Computed values

Crystal & Case & Theory & Remark & log10 of the backward rate constant in s⁻¹, including ZPE correction, at 125 °C & log10 of the backward rate constant in s⁻¹, including ZPE correction, at 400 °C \\
\hline
a Si dangling bond (backed by three C) near the interface of SiO2 on the polar faces of 4H-SiC & 0.8 Å into the 4H-SiC from interface 1, the Si face, (0001), of 4H-SiC against SiO2, total charge 0, reaction: Si-H + H′2 → Si-H′ + HH′ & r²SCAN + transition-state theory with a kT/h prefactor & one path at one site in one model; an end point may not be fully relaxed; the products have a lower arrangement; the same calculation in HSE06 missed its lab check & -20.1 & -6.4 \\
SiO2 on a Si(001) substrate & Si dangling bond (backed by three Si, a centre of the Pb family) near the interface, 0.9 Å into the Si from interface 1, total charge 0, reaction: Si-H + H2O → Si-OH + H2 & HSE06 + transition-state theory with a kT/h prefactor & one path at one site in one model; not checked against measurements & -12.1 & -1.7 \\